Simulation summary

Formula; Space group; System; Theory; Average volume per atom [A^3/atom]
Na2ScInI6; R3; -; PET-OMat-S (machine-learned potential); 40.9
CsAlSeS; Ama2; +0.5% uniaxial strain along [001]; hybrid DFT (HSE06); 37.1